Simulation summary

Pd6Au5Sn [Immm] by DFT-r2SCAN => mean imaginary part of the interband dielectric function from 800 to 2500 nm 29
Cr2FeB2 [Immm] by DFT-r2SCAN => mean imaginary part of the interband dielectric function from 800 to 2500 nm 41
GaAl5 [P-3m1] by DFT-r2SCAN => mean imaginary part of the interband dielectric function from 800 to 2500 nm 60
ScPd8Ga2 [C2/m] by DFT-r2SCAN => mean imaginary part of the interband dielectric function from 800 to 2500 nm 41
PdCuAg2 [P4/mmm] by DFT-r2SCAN => mean imaginary part of the interband dielectric function from 800 to 2500 nm 11
CrFe2 [P-3m1] by DFT-r2SCAN => mean imaginary part of the interband dielectric function from 800 to 2500 nm 41
YRuSn2 [Cmcm] by DFT-r2SCAN => mean imaginary part of the interband dielectric function from 800 to 2500 nm 23
Ag6AuIn [P-6m2] by DFT-r2SCAN => mean imaginary part of the interband dielectric function from 800 to 2500 nm 48
Ti2PtAl [Immm] by DFT-r2SCAN => mean imaginary part of the interband dielectric function from 800 to 2500 nm 30
Nb2CuC MAX phase by DFT-r2SCAN => mean imaginary part of the interband dielectric function from 800 to 2500 nm 33
NbRu2Au [P4/mmm] by DFT-r2SCAN => mean imaginary part of the interband dielectric function from 800 to 2500 nm 36
Pd9Zn2Bi [P4/mmm] by DFT-r2SCAN => mean imaginary part of the interband dielectric function from 800 to 2500 nm 46
V4WCr3 [Pmmm] by DFT-r2SCAN => mean imaginary part of the interband dielectric function from 800 to 2500 nm 29
Sr3Al2Ge4 [C2/m] by DFT-r2SCAN => mean imaginary part of the interband dielectric function from 800 to 2500 nm 22
Zr2AgZn [P4mm] by DFT-r2SCAN => mean imaginary part of the interband dielectric function from 800 to 2500 nm 39
Nb2NiRh3 [Cmmm] by DFT-r2SCAN => mean imaginary part of the interband dielectric function from 800 to 2500 nm 45
ZrMoSi [Pmmn] by DFT-r2SCAN => mean imaginary part of the interband dielectric function from 800 to 2500 nm 37
Pd2Pt3 [I4/mmm] by DFT-r2SCAN => mean imaginary part of the interband dielectric function from 800 to 2500 nm 52
Zr2Ru5GaSi2 [P4/mbm] by DFT-r2SCAN => mean imaginary part of the interband dielectric function from 800 to 2500 nm 15
Ti5MoRh4 [P4/mmm] by DFT-r2SCAN => mean imaginary part of the interband dielectric function from 800 to 2500 nm 41
VFe2Zn [P4/mmm] by DFT-r2SCAN => mean imaginary part of the interband dielectric function from 800 to 2500 nm 36
LaAu2Ge3 [I4/mmm] by DFT-r2SCAN => mean imaginary part of the interband dielectric function from 800 to 2500 nm 35
Ni5Ir [P-62m] by DFT-r2SCAN => mean imaginary part of the interband dielectric function from 800 to 2500 nm 63
SrPdZnGa2 [I-4m2] by DFT-r2SCAN => mean imaginary part of the interband dielectric function from 800 to 2500 nm 29